Calculated properties

We ran r2SCAN on Ir15Ta3Er2 (115) (P4/mmm) and found that its work function is 4.7 eV.
We ran r2SCAN+rVV10 on P63mc PbI2(0001) [4H polytype] on P41212 TeO2(110), fit 2 and found that its work of separation W_sep is 0.153 J/m2, its minimum atom–atom distance between film and substrate is 3.51 Å and its interface dipole Δ is -0.0171 eV.
We ran r2SCAN+rVV10 on tantalum disulfide (0001) (P63/mmc) on a cadmium oxide (100) (Fm-3m) substrate (remark: this method failed a lab check: work of separation) and found that its work of separation W_sep is 0.600 J/m2.
When P-6m2 WC(10-10) on Ccce AuSn4(010) is calculated with r2SCAN+rVV10, the work of separation W_sep is 1.95 J/m2, the minimum atom–atom distance between film and substrate is 2.24 Å and the Φ(WC) − Φ(AuSn4) is 1.03 eV.
We ran r2SCAN+rVV10 with HSE06 band edges on a film of zinc oxide (10-10) (P63mc) on AlGaN2(010) (Pmc21) [wurtzite (10-10)] and found that its VBM of ZnO relative to AlGaN2 is -0.410 eV and its CBM of ZnO relative to AlGaN2 is -2.28 eV.
We ran r2SCAN+rVV10 with HSE06 band edges on a film of magnesium chloride (0001) (P-3m1) on cadmium telluride (110) (F-43m) and found that its VBM of MgCl2 relative to CdTe is -3.55 eV and its CBM of MgCl2 relative to CdTe is 2.16 eV.
When a film of bismuth oxyselenide (101) (I4/mmm) on bismuth oxytelluride (101) (I4/mmm) is calculated with r2SCAN+rVV10 with HSE06 band edges, the VBM of Bi2O2Se relative to Bi2O2Te is -0.785 eV and the CBM of Bi2O2Se relative to Bi2O2Te is -0.0380 eV.
When Cr3C(001) (Pnma) on a hafnium oxide (10-1) (P21/c) substrate is calculated with r2SCAN+rVV10 (remark: this method failed a lab check: work of separation), the work of separation W_sep is 2.94 J/m2.
When magnesium sulfide (100) (Fm-3m) on a Ca2ZnN2(001) (I4/mmm) substrate, fit 2 is calculated with r2SCAN+rVV10, the work of separation W_sep is 0.565 J/m2, the minimum atom–atom distance between film and substrate is 2.06 Å and the interface dipole Δ is 1.19 eV.
We ran r2SCAN+rVV10 on nickel subsulfide (10-11) (R32) on a barium stannate (100) (Pm-3m) substrate (remark: this method failed a lab check: work of separation) and found that its work of separation W_sep is 1.27 J/m2.
When Ti3OsB4 (Pmmm) is calculated with r2SCAN, the V/N is 10 Å³/atom.
When calcium fluoride (111) (Fm-3m) on an aluminum arsenate (0001) (P3121) substrate is calculated with r2SCAN+rVV10, the minimum atom–atom distance between film and substrate is 1.74 Å.
When lithium iodide (100) (Fm-3m) on a copper indium telluride (001) (I-42d) substrate, fit 4 is calculated with r2SCAN+rVV10, the work of separation W_sep is 0.122 J/m2, the minimum atom–atom distance between film and substrate is 3.62 Å and the interface dipole Δ is -0.182 eV.
We ran r2SCAN+rVV10 on yttrium disilicide (10-10) (P6/mmm) on a calcium sulfide (100) (Fm-3m) substrate, fit 2 (remark: this method failed a lab check: work of separation) and found that its work of separation W_sep is 0.523 J/m2.
When Os2Ru2ScDySi2C2 (Amm2) is calculated with r2SCAN, the shear modulus is 81 GPa and the Young's modulus is 216 GPa.
We ran HSE06+SOC on the interface of AlAsSb (62.5% Sb) with Si0.125Ge0.75Sn0.125, pseudomorphic on In0.42Ga0.58As(110) (remark: this method failed a lab check: barrier for electrons) and found that its CBM of Si0.125Ge0.75Sn0.125 relative to AlAs0.375Sb0.625 is -0.265 eV.
We ran r2SCAN on HfNF (C2221) and found that its net magnetization is 0.0 μ_B/atom.
When orthorhombic LaGaO3 (Pnma) is calculated with HSE06, the calculated band gap Eg is 5.4 eV. In experiments on it, the band gap is 4.4 eV (orthorhombic perovskite).
When orthorhombic perovskite HfCaO3 is calculated with r2SCAN, the V/N is 13 Å³/atom.
We ran r2SCAN+rVV10 on magnesium iodide (0001) (P-3m1) on a CsS(101) (Immm) substrate and found that its work of separation W_sep is 0.149 J/m2, its minimum atom–atom distance between film and substrate is 3.89 Å and its interface dipole Δ is 0.399 eV.
When a zirconium nitride bromide/molybdenum trioxide heterobilayer is calculated with r2SCAN+rVV10 with HSE06 band edges (remark: unreliable, as it has next to no gap; this method failed a lab check: barrier for holes), the VBM of MoO3 relative to ZrNBr is -2.40 eV.
When cadmium fluoride (111) (Fm-3m) contacted by nickel(111) (Fm-3m) is calculated with r2SCAN+rVV10 with HSE06 band edges (remark: this method failed a lab check: a barrier's change between two metals on one substrate), the n-type SBH is 0.665 eV and the p-type SBH is 4.56 eV.
We ran r2SCAN with HSE06 band edges on Tl on BeTe(001) (remark: this method failed a lab check: a barrier's change between two contacts on one III–V crystal; this method failed a lab check: a barrier's change between two nitrides or other such compounds on Si or Ge) and found that its n-type SBH is 2.13 eV and its p-type SBH is 0.274 eV.
When a film of germanium(111) (Fd-3m) on lithium sulfide (111) (Fm-3m) is calculated with r2SCAN+rVV10 with HSE06 band edges, the VBM of Ge relative to Li2S is 1.33 eV and the CBM of Ge relative to Li2S is -2.32 eV.
We ran r2SCAN+rVV10 on Pm-3m Ba3SnO(110) on Pnnm PtO2(010) and found that its minimum atom–atom distance between film and substrate is 2.11 Å and its interface dipole Δ is -5.73 eV.
When calcium(100) (Fm-3m) on a hafnium nitride (100) (Fm-3m) substrate is calculated with r2SCAN+rVV10, the work of separation W_sep is 1.06 J/m2, the minimum atom–atom distance between film and substrate is 2.67 Å and the Φ(Ca) − Φ(HfN) is 0.690 eV.
We ran r2SCAN+rVV10 on Zr3AlN(001) (Cmcm) on an AlGaN2(010) (Pmc21) [wurtzite (10-10)] substrate (remark: this method failed a lab check: work of separation) and found that its work of separation W_sep is 2.56 J/m2.
When rhenium(10-10) (P63/mmc) on a SrPd5(10-10) (P6/mmm) substrate is calculated with r2SCAN+rVV10, the work of separation W_sep is 4.84 J/m2, the minimum atom–atom distance between film and substrate is 2.71 Å and the Φ(Re) − Φ(SrPd5) is -0.556 eV.
We ran r2SCAN+rVV10 on hafnium carbide (100) (Fm-3m) on a hafnium nitride (100) (Fm-3m) substrate and found that its work of separation W_sep is 4.49 J/m2, its minimum atom–atom distance between film and substrate is 2.22 Å and its Φ(HfC) − Φ(HfN) is 1.89 eV.
We ran r2SCAN+rVV10 on Mg2GeO4 (Fd-3m) (partner: Ag(111)) and found that its DFT (r2SCAN+rVV10) work of adhesion to the silver (111) surface is 0.73 J/m2.
When platinum(111) (Fm-3m) on a molybdenum disulfide (0001) (P63/mmc) substrate is calculated with r2SCAN+rVV10, the minimum atom–atom distance between film and substrate is 2.44 Å and the interface dipole Δ is 0.761 eV.
We ran r2SCAN with HSE06 band edges on a thallium contact to zinc sulfide (001) (remark: this method failed a lab check: a barrier's change between two contacts on one III–V crystal; this method failed a lab check: a barrier's change between two nitrides or other such compounds on Si or Ge) and found that its n-type SBH is 1.95 eV and its p-type SBH is 1.41 eV.